First-principles data

an intermetallic YRh2Bi2(010) slab (Pmmn, orthorhombic) (t_film = 7.1 Å) was studied in rev-vdW-DF2, where its density of states within about 0.2 eV of the Fermi level equals 0.754 states/eV per atom.

The (11-20) surface of α-MoB2 (P6/mmm) (7.5 Å film) was studied in GGA-PBEsol, where its density of states within about 0.2 eV of the Fermi level equals 0.653 states/eV per atom.